First-principles data

β-Si₃N₄(0001) surface bearing 6.0 NH₂ and 6.0 NH per nm², with adsorbed SiH₂Cl₂, coverage 0.67 per nm², intact by RPA@PBEsol//r2SCAN+rVV10 (remark: not checked against measurements) → E_slab+ads − E_slab − E_ads,free -0.36 eV
gas-phase dissociation c-Si6H12⁺ → H11Si6 (SMILES [SiH]1[SiH2][SiH2][SiH2][SiH2][SiH2]1) + H⁺, parent molecule: cyclohexasilane by ωB97M-V//ωB97X-D3(BJ) (remark: not checked against measurements) → ΔE of dissociation at 0 K 8.35 eV
initially bare TiN(100), then modified (added O: 5.6 per nm²), recoil ejection of O from the surface, kick along the outward normal to the O atom, which has 2 O-Ti bonds to the surface and is outermost, 0.71 nm² cell at 0 K by r2SCAN → mean length of its O-Ti bonds to the surface (before the kick) 1.82 Å, initial Bader charge of the O recoil atom -1.09 e, average Bader charge on the bonded Ti neighbours prior to recoil 2.03 e
an adlayer of CH2CHCHCH2 on Ru(10-11), 0.93 nm² cell by r2SCAN+rVV10//rev-vdW-DF2 → average adsorption energy per adsorbate at a coverage of 1.1 nm⁻² (negative if bound) -3.19 eV, average adsorption energy per adsorbate at a coverage of 2.2 nm⁻² (negative if bound) -3.07 eV, average adsorption energy per adsorbate at a coverage of 3.2 nm⁻² (negative if bound) -2.84 eV, average adsorption energy per adsorbate at a coverage of 4.3 nm⁻² (negative if bound) -2.15 eV